DFT results

Mg2HgZn3Te6 (magnesium mercury zinc telluride) (P3m1)
functional: PET-OMat-S (machine-learned potential)
average volume per atom: 32 Å³/atom

magnesium acetylide (P4_2/mnm)
functional: rVV10
average volume per atom: 13 Å³/atom

Ba2MgInZn2Ga4 (C222), -1% biaxial strain in the (001) plane
functional: DFT-PBEsol
average volume per atom: 23 Å³/atom

YAgAs (yttrium silver arsenide) (P6_3/mmc)
functional: DFT-r2SCAN
average volume per atom: 21 Å³/atom